Computed values

SevenNet-l3i5 (machine-learned potential) run on TiNb2CN2 [P3m1] finished: lowest zone-center optical phonon frequency (negative if imaginary) = 103.2 cm^-1
r²SCAN+rVV10 run on SnGeO2 [P4/nmm], (001) biaxial strain, ε = +1.5% (remark: without LO-TO splitting) finished: maximum zone-center phonon frequency (no LO-TO splitting) = 541 cm^-1
PBEsol run on RuRhAl [P3m1], same cell size and shape as CoRhAl finished: electronic density of states near the Fermi level (within about 0.2 eV) = 0.601 states/eV per atom, average band velocity magnitude at EF = 4.243 10⁵ m/s
PBE+D3(BJ) run on Au2Ga2Se3Te [P3m1] finished: electronic density of states near the Fermi level (within about 0.2 eV) = 0.358 states/eV per atom